With r²SCAN, we obtain for LaBe13 (space group Fm-3c) a DOS at the Fermi level of 0.20 per eV per atom.

Calculations on Ba2Sc2Bi2S (space group I4/mmm) with r²SCAN+rVV10 yield a DOS at the Fermi level of 0.92 per eV per atom.

Calculations on Hf2VPtN (space group P4/mmm) with r²SCAN yield a DOS at the Fermi level of 0.16 per eV per atom.

With r²SCAN, we obtain for Mn2Cu5Au5 (space group C2/m) a DOS at the Fermi level of 0.32 per eV per atom.